Crystal	Space group	Case	Method	Remark	E_b (Marcus), electron capture, q = +2 [eV]	Activation barrier for capture of a hole at charge +1, Marcus model [eV]
InGaZnO4	P2/m	complex formed by a vacant In site and a Ga-on-Zn antisite defect, cation-ordered structure, In site coordinated by 6 O, average distance 2.19 Å, total magnetic moment 2 μB for q = +2 and 1 μB for q = +1	DD-r2SCAN	the same atoms are lower as another defect; such barriers missed their lab check, and real ones can be far lower	0.51	0.00